[ωB97M-V/C-PCM//B3LYP-D4 with no outer waters and a literature proton hydration energy] aqueous-phase conversion of [Zr(OH)5(H2O)]⁻ to [Zr(OH)6]²⁻ with release of H⁺ (remark: the same calculation in ωB97M-V/SMD missed its lab check): pKa at 25 °C = 15.7
[LC-ωPBE-D3(BJ)/SMD//B3LYP-D4 with no outer waters and a literature proton hydration energy] aqueous-phase deprotonation step [Sc(OH)3(H2O)3] → [Sc(OH)4(H2O)2]⁻ + H⁺ (remark: the same calculation in ωB97M-V/SMD missed its lab check; the method's mean absolute error on like measurements is 4.1 log units): pKa at 25 °C = 15.5
[ωB97M-V/C-PCM//B3LYP-D4 with no outer waters and a literature proton hydration energy] aqueous-phase deprotonation step [MoOCl(OH)2(H2O)2] → [MoOCl(OH)3(H2O)]⁻ + H⁺ (remark: the same calculation in ωB97M-V/SMD missed its lab check): pKa at 25 °C = 1.6
[PBE0-D3(BJ)/SMD//B3LYP-D4 with no outer waters and a literature proton hydration energy] dissociation of aqueous [Ru(NH3)(H2O)5]²⁺ into [Ru(NH3)(OH)(H2O)4]⁺ and H⁺ (remark: the same calculation in ωB97M-V/SMD missed its lab check; the method's mean absolute error on like measurements is 4.1 log units): pKa at 25 °C = 12.2
[ωB97M-V/SMD//B3LYP-D4 with 12 explicit outer waters plus a DLPNO-CCSD(T) correction found without them] the aqueous equilibrium [WO(C4H4O6)(OH)2(H2O)] ⇌ [WO2(C4H4O6)(OH)]⁻ + H2O + H⁺, ligand, in any protonation state: L-tartrate (remark: the same calculation in ωB97M-V/SMD missed its lab check; the method's mean absolute error on like measurements is 1.9 log units): pKa at 25 °C = -1.9
[PBE0-D3(BJ)/SMD//B3LYP-D4 with 12 explicit outer waters] dissociation of aqueous [CeF(H2O)7]²⁺ into [CeF(OH)(H2O)6]⁺ and H⁺ (remark: the same calculation in ωB97M-V/SMD missed its lab check; the method's mean absolute error on like measurements is 2.2 log units; a structure keeps a stray imaginary mode): pKa at 25 °C = 8.3
[LC-ωPBE-D3(BJ)/SMD//B3LYP-D4 with no outer waters and a literature proton hydration energy] the aqueous equilibrium [Ni(C3H4N2)(H2O)5]²⁺ ⇌ [Ni(C3H4N2)(OH)(H2O)4]⁺ + H⁺, ligand, in any protonation state: pyrazole (remark: the same calculation in ωB97M-V/SMD missed its lab check; the method's mean absolute error on like measurements is 4.1 log units): pKa at 25 °C = 11.4
[r²SCAN-D4/SMD//B3LYP-D4 with 12 explicit outer waters] dissociation of aqueous [Sn(NH3)2(H2O)2]²⁺ into [Sn(NH3)2(OH)(H2O)]⁺ and H⁺ (remark: the same calculation in ωB97M-V/SMD missed its lab check; the method's mean absolute error on like measurements is 2.6 log units): pKa at 25 °C = 0.8
[r²SCAN-D4/SMD//B3LYP-D4 with 12 explicit outer waters] dissociation of [VO2(C2H4O2)(H2O)3]⁺ into [VO(C2H3O2)(OH)2(H2O)], H2O and H⁺ in water, ligand, in any protonation state: acetate (remark: the same calculation in ωB97M-V/SMD missed its lab check; the method's mean absolute error on like measurements is 2.6 log units): pKa at 25 °C = 0.0
[PBE0-D3(BJ)/SMD//B3LYP-D4 with no outer waters and a literature proton hydration energy] the aqueous equilibrium [Ru(C2HO4)(H2O)5]²⁺ ⇌ [Ru(C2O4)(H2O)4]⁺ + H2O + H⁺, ligand, in any protonation state: oxalate (remark: the same calculation in ωB97M-V/SMD missed its lab check; the method's mean absolute error on like measurements is 4.1 log units): pKa at 25 °C = -8.0
[ωB97M-V/SMD//B3LYP-D4 with 12 explicit outer waters] aqueous equilibrium [Cd(OH)3(H2O)2]⁻ ⇌ [Cd(OH)4]²⁻ + H2O + H⁺ (remark: this method missed its lab check; the method's mean absolute error on like measurements is 1.6 log units): pKa at 25 °C = 14.1, standard Gibbs energy of reaction at 25 °C = 80.5 kJ/mol
[PBE0-D3(BJ)/SMD//B3LYP-D4 with no outer waters and a literature proton hydration energy] dissociation of [Cr(C2H3N3)(H2O)5]³⁺ into [Cr(C2H3N3)(OH)(H2O)4]²⁺ and H⁺ in water, ligand, in any protonation state: 1,2,4-triazole (remark: the same calculation in ωB97M-V/SMD missed its lab check; the method's mean absolute error on like measurements is 4.1 log units): pKa at 25 °C = -2.4
[r²SCAN-D4/SMD//B3LYP-D4 with 12 explicit outer waters] aqueous dissociation ([Cu(NH2OH)(H2O)5]^2+ = [Cu(NH2OH)(OH)(H2O)3]^+ + H2O + H^+), ligand, in any protonation state: hydroxylamine (remark: the same calculation in ωB97M-V/SMD missed its lab check; the method's mean absolute error on like measurements is 2.6 log units): pKa at 25 °C = 2.3
[PBE0-D3(BJ)/SMD//B3LYP-D4 with 12 explicit outer waters] dissociation of aqueous [Fe(C5H7O2)(H2O)4]²⁺ into [Fe(C5H7O2)(OH)(H2O)3]⁺ and H⁺, ligand, in any protonation state: acetylacetonate (remark: the same calculation in ωB97M-V/SMD missed its lab check; the method's mean absolute error on like measurements is 2.2 log units): pKa at 25 °C = 4.8
[PBE0-D3(BJ)/SMD//B3LYP-D4 with no outer waters and a literature proton hydration energy] dissociation of [Ga(C2H3N3)(H2O)5]³⁺ into [Ga(C2H3N3)(OH)(H2O)4]²⁺ and H⁺ in water, ligand, in any protonation state: 1,2,4-triazole (remark: the same calculation in ωB97M-V/SMD missed its lab check; the method's mean absolute error on like measurements is 4.1 log units): pKa at 25 °C = -1.6
[PBE0-D3(BJ)/SMD//B3LYP-D4 with no outer waters and a literature proton hydration energy] dissociation of aqueous [Al(C5H7O2)(H2O)4]²⁺ into [Al(C5H7O2)(OH)(H2O)3]⁺ and H⁺, ligand, in any protonation state: acetylacetonate (remark: the same calculation in ωB97M-V/SMD missed its lab check; the method's mean absolute error on like measurements is 4.1 log units): pKa at 25 °C = 2.7
[DLPNO-CCSD(T)/CBS//B3LYP-D4 plus ωB97M-V/SMD solvation with no outer waters and a literature proton hydration energy] dissociation of aqueous [TiO(H3PO4)(H2O)4]²⁺ into [TiO(H2PO4)(H2O)4]⁺ and H⁺, ligand, in any protonation state: phosphate (remark: the same calculation in ωB97M-V/SMD missed its lab check; the method's mean absolute error on like measurements is 4.4 log units): pKa at 25 °C = -5.6
[ωB97M-V/SMD//B3LYP-D4 with 12 explicit outer waters plus a DLPNO-CCSD(T) correction found without them] addition of H2O to [SbF2(OH)2]⁻ with loss of H⁺ to form [SbF2(OH)3]²⁻ in aqueous media (remark: the same calculation in ωB97M-V/SMD missed its lab check; the method's mean absolute error on like measurements is 1.9 log units; a species often fell apart among outer waters): pKa at 25 °C = 13.9
[LC-ωPBE-D3(BJ)/SMD//B3LYP-D4 with no outer waters and a literature proton hydration energy] reaction [Sb(C4H4O6)(OH)(H2O)](aq) ⇌ [Sb(C4H3O6)(OH)]⁻(aq) + H2O + H⁺(aq), ligand, in any protonation state: L-tartrate (remark: the same calculation in ωB97M-V/SMD missed its lab check; the method's mean absolute error on like measurements is 4.1 log units): pKa at 25 °C = 3.9
[LC-ωPBE-D3(BJ)/SMD//B3LYP-D4 with no outer waters and a literature proton hydration energy] dissociation of aqueous [Cu(C3H4N2)(H2O)4]²⁺ into [Cu(C3H4N2)(OH)(H2O)3]⁺ and H⁺, ligand, in any protonation state: imidazole (remark: the same calculation in ωB97M-V/SMD missed its lab check; the method's mean absolute error on like measurements is 4.1 log units): pKa at 25 °C = 6.8
[ωB97M-V/SMD//B3LYP-D4 with no outer waters and a literature proton hydration energy] loss of H⁺ from the monoanion HS2O3⁻ to form the dianion S2O3²⁻ in water, ligand, in any protonation state: thiosulfate (remark: this method missed its lab check; the method's mean absolute error on like measurements is 3.0 log units): pKa at 25 °C = 7.2, standard Gibbs energy of reaction at 25 °C = 41.0 kJ/mol
[r²SCAN-D4/SMD//B3LYP-D4 with no outer waters and a literature proton hydration energy] the aqueous equilibrium [Hf(OH)3(H2O)4]⁺ ⇌ [Hf(OH)4(H2O)2] + H2O + H⁺ (remark: the same calculation in ωB97M-V/SMD missed its lab check; the method's mean absolute error on like measurements is 4.0 log units): pKa at 25 °C = 1.4
[ωB97M-V/SMD//B3LYP-D4 with 12 explicit outer waters] reaction [MnCl(H2O)5]⁺(aq) ⇌ [MnCl(OH)(H2O)4](aq) + H⁺(aq) (remark: this method missed its lab check; the method's mean absolute error on like measurements is 1.6 log units): pKa at 25 °C = 9.4, standard Gibbs energy of reaction at 25 °C = 53.7 kJ/mol
[LC-ωPBE-D3(BJ)/SMD//B3LYP-D4 with no outer waters and a literature proton hydration energy] the aqueous equilibrium [In(C3H4N2)(H2O)5]³⁺ ⇌ [In(C3H4N2)(OH)(H2O)4]²⁺ + H⁺, ligand, in any protonation state: imidazole (remark: the same calculation in ωB97M-V/SMD missed its lab check; the method's mean absolute error on like measurements is 4.1 log units): pKa at 25 °C = 2.1
[r²SCAN-D4/SMD//B3LYP-D4 with 12 explicit outer waters] reaction [Ba(NH3)(H2O)8]²⁺ ⇌ [Ba(NH3)(OH)(H2O)5]⁺ + 2 H2O + H⁺ in aqueous solution (remark: the same calculation in ωB97M-V/SMD missed its lab check; the method's mean absolute error on like measurements is 2.6 log units): pKa at 25 °C = 10.5
[ωB97M-V/SMD//B3LYP-D4 with no outer waters and a literature proton hydration energy] reaction [CaCl(H2O)6]⁺(aq) ⇌ [CaCl(OH)(H2O)5](aq) + H⁺(aq) (remark: this method missed its lab check; the method's mean absolute error on like measurements is 4.1 log units): pKa at 25 °C = 14.6, standard Gibbs energy of reaction at 25 °C = 83.1 kJ/mol
[r²SCAN-D4/SMD//B3LYP-D4 with no outer waters and a literature proton hydration energy] solution equilibrium C2H5NO2 ⇄ C2H4NO2⁻ + H⁺ (solvent: water), ligand, in any protonation state: acetohydroxamate (remark: the same calculation in ωB97M-V/SMD missed its lab check; the method's mean absolute error on like measurements is 3.4 log units): pKa at 25 °C = 14.7
[r²SCAN-D4/SMD//B3LYP-D4 with 12 explicit outer waters] aqueous-phase deprotonation step [ZrF2(OH)2(H2O)2] → [ZrF2(OH)3(H2O)]⁻ + H⁺ (remark: the same calculation in ωB97M-V/SMD missed its lab check; the method's mean absolute error on like measurements is 2.6 log units): pKa at 25 °C = 4.5
[DLPNO-CCSD(T)/CBS//B3LYP-D4 plus ωB97M-V/SMD solvation with no outer waters and a literature proton hydration energy] aqueous-phase conversion of [PdCl3(H2O)]⁻ to [PdCl3(OH)]²⁻ with release of H⁺ (remark: the same calculation in ωB97M-V/SMD missed its lab check; the method's mean absolute error on like measurements is 4.4 log units): pKa at 25 °C = 12.6
[ωB97M-V/SMD//B3LYP-D4 with 12 explicit outer waters] reaction [Al(C3H2O4)(H2O)4]⁺(aq) ⇌ [Al(C3H2O4)(OH)(H2O)3](aq) + H⁺(aq), ligand, in any protonation state: malonate (remark: this method missed its lab check; the method's mean absolute error on like measurements is 1.6 log units): pKa at 25 °C = 6.9, standard Gibbs energy of reaction at 25 °C = 39.4 kJ/mol
[DLPNO-CCSD(T)/CBS//B3LYP-D4 plus ωB97M-V/SMD solvation with no outer waters and a literature proton hydration energy] the aqueous equilibrium [Hf(C2O4)(OH)2(H2O)3] ⇌ [Hf(C2O4)(OH)3(H2O)]⁻ + H2O + H⁺, ligand, in any protonation state: oxalate (remark: the same calculation in ωB97M-V/SMD missed its lab check; the method's mean absolute error on like measurements is 4.4 log units): pKa at 25 °C = 2.4
[PBE0-D3(BJ)/SMD//B3LYP-D4 with no outer waters and a literature proton hydration energy] the aqueous equilibrium [ReO2(O2)(OH)(H2O)] ⇌ [ReO3(O2)]⁻ + H2O + H⁺, ligand, in any protonation state: peroxide (remark: the same calculation in ωB97M-V/SMD missed its lab check; the method's mean absolute error on like measurements is 4.1 log units): pKa at 25 °C = -8.0